Simulation summary

CdZn2O3 (Cmc21) was studied in revM11, where its calculated Eg^dir equals 7.647 eV.

Within GGA-PBEsol, Mg2CdHg4S7 (R3m) (+1.5% biaxial strain in the (0001) plane, other dimensions held) is found to have a ΔE vs. the undeformed cell of 4.592 meV atom⁻¹ and a direction-averaged in-plane stress σip (positive for tension) of 1.950 GPa.